Calculated properties

RPBE//r²SCAN+rVV10 run on otherwise hydrogen-covered germanium (001)-(2×1) surface, reaction C(CH3)3* → H* + CH2C(CH3)2(g) (β-hydride elimination; the group's β H atom goes to the Ge atom that bore the alkyl) at the two atoms of one dimer (Ge-C(CH3)3 and Ge-H), 2.56 nm² cell (remark: not checked against measurements) finished: net reaction energy to the desorbed, separated products = 0.43 eV
rev-vdW-DF2//r²SCAN+rVV10 run on (2×2)-reconstructed InP(100) surface with singly H-capped P dimers, etch step *PH + HCl(g) → Cl (on 2 In) + *PH-H (HCl splitting its H-Cl bond), 1.39 nm² cell (remark: not checked against measurements) finished: binding energy of the reactant on the surface before reaction (negative if bound) = -0.36 eV, reaction energy relative to the separated reactants = -0.99 eV